Calculated properties

CaNi$_2$GaSi (I4mm, no. 107) / DFT-PBEsol / C$_{33}$: 145.6 GPa / C$_{44}$: 52.01 GPa / direction-averaged Drude plasma frequency: 5.272 eV / basal-plane Drude plasma energy ħω_p: 5.403 eV / ω$_p$ ∥ c: 5.001 eV / ρ × λ (directional average): 9.613 10⁻¹⁶ Ω m²
GaVO4 (I-4) / GAM / C$_{33}$: 38.19 GPa / C$_{44}$: 5.52 GPa / VRH Poisson's ratio: 0.147
Zn$_2$PBr (P$\bar{4}$m2, no. 115) / DFT-PBEsol / C$_{33}$: 61.38 GPa / C$_{44}$: 24.99 GPa / VRH Poisson's ratio: 0.303 / polycrystalline P-wave velocity: 4.306 km/s / transverse elastic wave velocity in the polycrystal: 2.290 km/s / θ$_D$^el: 268.9 K
LiSc$_2$NbO$_6$ (R3, no. 146) / DFT-r2SCAN / C$_{33}$: 165.2 GPa / C$_{44}$: 58.34 GPa / VRH Poisson's ratio: 0.259 / polycrystalline P-wave velocity: 7.005 km/s / transverse elastic wave velocity in the polycrystal: 3.996 km/s / θ$_D$^el: 585.1 K
Y$_3$Sb$_2$S (P$\bar{3}$m1, no. 164) / DFT-PBEsol / C$_{33}$: 114.1 GPa / C$_{44}$: 65.59 GPa / direction-averaged Drude plasma frequency: 3.345 eV / basal-plane Drude plasma energy ħω_p: 3.698 eV / ω$_p$ ∥ c: 2.495 eV / ρ × λ (directional average): 27.63 10⁻¹⁶ Ω m²
PbPtS$_3$Te (P3m1, no. 156) / rVV10 / C$_{33}$: 44.57 GPa / C$_{44}$: 3.58 GPa / VRH Poisson's ratio: 0.374
ZnPtNi$_2$N (P4/mmm, no. 123) / DFT-r2SCAN / C$_{33}$: 230.6 GPa / C$_{44}$: 49.57 GPa / highest zone-center phonon frequency of the computed cell: 575.9 cm-1 / VRH Poisson's ratio: 0.363 / polycrystalline P-wave velocity: 5.040 km/s / transverse elastic wave velocity in the polycrystal: 2.337 km/s
MoRh$_2$Al$_3$ (P4/mmm, no. 123) / DFT-PBEsol / C$_{33}$: 261.0 GPa / C$_{44}$: 126.1 GPa / VRH Poisson's ratio: 0.346
CuNiSn (P42/mmc) / DFT-PBEsol / C$_{33}$: 227.6 GPa / C$_{44}$: 62.20 GPa / VRH Poisson's ratio: 0.331 / polycrystalline P-wave velocity: 4.750 km/s / transverse elastic wave velocity in the polycrystal: 2.388 km/s / θ$_D$^el: 317.0 K
CaNiPdSi2 (I-4m2) / HSE12s / C$_{33}$: 181.9 GPa / C$_{44}$: 57.02 GPa / VRH Poisson's ratio: 0.310 / polycrystalline P-wave velocity: 5.794 km/s / transverse elastic wave velocity in the polycrystal: 3.038 km/s / θ$_D$^el: 399.2 K
Sr$_3$Sc$_2$O$_7$ (I4/mmm, no. 139) / DFT-PBEsol / C$_{33}$: 222.6 GPa / C$_{44}$: 33.53 GPa / VRH Poisson's ratio: 0.306 / polycrystalline P-wave velocity: 6.359 km/s / transverse elastic wave velocity in the polycrystal: 3.362 km/s / θ$_D$^el: 462.0 K
InCdBiCl$_6$ (P312, no. 149) / DFT-HSE06 / C$_{33}$: 13.64 GPa / C$_{44}$: 4.83 GPa / VRH Poisson's ratio: 0.345 / polycrystalline P-wave velocity: 2.446 km/s / transverse elastic wave velocity in the polycrystal: 1.190 km/s / θ$_D$^el: 123.9 K
TaNb2Mo5 (I4/mmm) / DFT-PBEsol / C$_{33}$: 436.2 GPa / C$_{44}$: 80.90 GPa / VRH Poisson's ratio: 0.318 / polycrystalline P-wave velocity: 5.915 km/s / transverse elastic wave velocity in the polycrystal: 3.054 km/s / θ$_D$^el: 403.4 K
Hf$_3$RhCu$_2$ (P4/mmm, no. 123) / DFT-PBEsol / C$_{33}$: 188.0 GPa / C$_{44}$: 54.95 GPa / direction-averaged Drude plasma frequency: 4.185 eV / basal-plane Drude plasma energy ħω_p: 4.476 eV / ω$_p$ ∥ c: 3.532 eV / ρ × λ (directional average): 8.979 10⁻¹⁶ Ω m²
CsMgRhCl$_6$ (P312, no. 149) / DFT-PBEsol / C$_{33}$: 26.69 GPa / C$_{44}$: 6.52 GPa / VRH Poisson's ratio: 0.310 / polycrystalline P-wave velocity: 3.227 km/s / transverse elastic wave velocity in the polycrystal: 1.692 km/s / θ$_D$^el: 182.9 K
ZrNiCuSi2 (I-4m2) / HISS / C$_{33}$: 299.6 GPa / C$_{44}$: 122.1 GPa / VRH Poisson's ratio: 0.259 / polycrystalline P-wave velocity: 6.944 km/s / transverse elastic wave velocity in the polycrystal: 3.961 km/s / θ$_D$^el: 547.5 K
Na$_2$CaMgAs$_2$ (P$\bar{4}$m2, no. 115) / DFT-PBEsol / C$_{33}$: 57.72 GPa / C$_{44}$: 6.23 GPa / VRH Poisson's ratio: 0.311 / polycrystalline P-wave velocity: 4.063 km/s / transverse elastic wave velocity in the polycrystal: 2.127 km/s / θ$_D$^el: 240.0 K
CdIn$_2$SnO$_6$ (R$\bar{3}$, no. 148) / DFT-r2SCAN / C$_{33}$: 201.2 GPa / C$_{44}$: 50.52 GPa / VRH Poisson's ratio: 0.312 / polycrystalline P-wave velocity: 5.700 km/s / transverse elastic wave velocity in the polycrystal: 2.980 km/s / θ$_D$^el: 417.1 K
ordered MgS$_{0.4}$Te$_{0.6}$ (I$\bar{4}$m2, no. 119) / DFT-PBEsol / C$_{33}$: 41.39 GPa / C$_{44}$: 17.84 GPa / VRH Poisson's ratio: 0.366 / polycrystalline P-wave velocity: 4.203 km/s / transverse elastic wave velocity in the polycrystal: 1.929 km/s / θ$_D$^el: 212.1 K
Na$_6$OTe$_2$ (P$\bar{3}$m1, no. 164) / DFT-PBEsol / C$_{33}$: 41.70 GPa / C$_{44}$: 17.80 GPa / VRH Poisson's ratio: 0.244 / polycrystalline P-wave velocity: 3.829 km/s / transverse elastic wave velocity in the polycrystal: 2.227 km/s / θ$_D$^el: 258.3 K